First-principles data

[r²SCAN] CrInCuS4 (Imma), Ag dopant on a Cu site, 1 of 4 replaced: density of states within about 0.4 eV of the Fermi energy = 0.502 states/eV per atom, DOS spin polarization near EF = 47.92 %, net spin magnetisation per cell = 8.212 Bohr magnetons, maximum local spin moment = 2.818 Bohr magnetons